First-principles data

[HSE06] GaN capped with Si3N4 on its polar surfaces, N atom (bonded to 2 Si at 1.61 to 1.64 Å with an angle of 142°; 2.7 Å from the defect's centre; 3.5 Å into the amorphous Si3N4 from the interface at the Ga face (0001) of GaN) at an N vacancy (charge 0; spin moment 1 μB; 5.1 Å into the amorphous Si3N4 from the interface at the Ga face (0001) of GaN) in a stack (remark: one small model of the interface; includes a wider rearrangement of the stack; atoms move off their sites): ground-state intrinsic atomic orbital (IAO) charge on the nitrogen atom = -1.18 e
[HSE06] Si(001) with an overlayer of Si3N4, N atom (bonded to 1 H at 1.02 Å and 2 Si at 1.75 to 1.76 Å; 0.5 Å into the Si from the interface) in a stack (remark: one small model of the interface): ground-state intrinsic atomic orbital (IAO) charge on the nitrogen atom = -1.00 e
[HSE06] Al2O3 on Al0.25Ga0.75N(0001), N atom (bonded to 3 Ga at 1.97 to 2.02 Å and 1 Al at 2.04 Å; 2.6 Å from the defect's centre; 0.7 Å into the Al0.25Ga0.75N from the interface at the N face (000-1) of Al0.25Ga0.75N) at an O vacancy (charge +2; 1.1 Å into the amorphous Al2O3 from the interface at the N face (000-1) of Al0.25Ga0.75N) in a stack (remark: one small model of the interface; the glass has partly ordered; includes a wider rearrangement of the stack): ground-state intrinsic atomic orbital (IAO) charge on the nitrogen atom = -0.86 e
[HSE06] SiO2 on the polar faces of 4H-SiC, added N atom (bonded to 3 Si at 1.78 to 1.79 Å; 4.0 Å into the 4H-SiC from the interface at the Si face (0001) of 4H-SiC) at a C vacancy with 3 N in place of 3 Si beside it (charge +3; 3.7 Å into the 4H-SiC from the interface at the Si face (0001) of 4H-SiC) in a stack (remark: one small model of the interface; includes a wider rearrangement of the stack; atoms move off their sites): ground-state intrinsic atomic orbital (IAO) charge on the nitrogen atom = -1.02 e